DFT results

r2SCAN run on Ca3Pd6Bi5 (Immm), neutral Bi vacancy finished: change in net spin moment caused by a single vacancy = 0.00 μ_B
r2SCAN run on half-Heusler BiNiMg (remark: +1.05 eV on another face) finished: difference in adsorption energies (H minus S) at the r²SCAN level = 1.68 eV